Simulation summary

Within ωB97X-D3(BJ), the gas-phase reaction of Ta((CH₃)₃CN)(N(CH₃)₂)3 with CH₃OH to form the addition product Ta((CH₃)₃CNH)(N(CH₃)₂)3(CH₃O) is found to have a q(Ta) (Hirshfeld, reactant 1) of 0.67 e, a bond distance d(H–O) (reactant 2, reacting bond) of 0.96 Å and a BO_Mayer(H–O) of the reacting bond in reactant 2 of 0.98.